{"compound": "bare Pt(111)", "system": "surface Pt atom (bonded to H and 9 Pt; 0.1 Å above the adsorbate-free surface's top heavy atom; one of 3 alike) beside the adsorbed product of the step OMe* → H2C=O* + H* (earlier: OMe is adsorbed alone), coverage 0.94 per nm²", "method": "r2SCAN+rVV10", "remark": "the program warned about the relaxation's electronic state; the product may have lower forms", "interatomic distance between bonded Pt and H atoms [Å]": 1.87, "minimum Pt–Pt bond length [Å]": 2.73, "longest Pt-Pt bond distance [Å]": 2.87}